Computed values

1. Cs2PbF2I4 (space group I4/mmm): PET-MAD-S 1.6 (machine-learned potential) (remark: without LO-TO splitting) top optical phonon 407 cm-1
2. tetragonal Au$_4$SrSb$_4$ (space group I4/m): SOGGA density of states within about 0.2 eV of the Fermi level 0.295 states/eV per atom
3. cubic SnIrHf (space group F-43m): PET-OMat-S (machine-learned potential) lowest optical phonon at the zone centre (negative if imaginary) 121.1 cm⁻¹
4. trigonal AlCuF$_6$ (space group P-3), -1.6% equibiaxial strain in (0001): PBEsol+DMFT largest lasting moment of a d shell in the paramagnet 1.804 μB, largest instantaneous moment of a d shell 1.850 μB
5. cubic Pt$_7$W (space group Fm-3m): MACE-MPA-0 (machine-learned potential) (remark: without LO-TO splitting) top optical phonon 185 cm-1
6. orthorhombic MgBa$_2$As$_2$ (space group Cmc2$_1$): DFT-PBEsol computed smallest direct gap 0.936 eV
7. trigonal PtVSSe$_3$ (space group P3m1), fixed TaPtSSe$_3$ cell: r2SCAN+D3(BJ) net moment 0.17 μB/atom
8. tetragonal CoV (space group P4/nmm): DFT-PBEsol density of states within about 0.2 eV of the Fermi level 1.180 states/eV per atom, mean Fermi velocity 1.803 10⁵ m/s, spin polarisation near the Fermi level -51.04 %, largest spin moment on one atom 0.920 μB
9. orthorhombic NiCoFe$_2$Mn (space group Fmm2), +2% uniaxial deformation along [010], cell otherwise fixed: hybrid DFT (HSE06) net moment 2.37 μB/atom
10. tetragonal Al$_3$Rh$_4$Mg (space group I4$_1$/amd): DFT-PBEsol energy of formation -0.98 eV/atom
11. α-V$_2$Zn$_2$O$_7$: r2SCAN+rVV10 energy of formation -2.26 eV/atom
12. monoclinic Cd$_2$PbSe$_3$ (space group P2$_1$/m): DFT-PBEsol (remark: doubtful: the gap is so narrow that the bands may be inverted) mean electron mass 0.16 m_e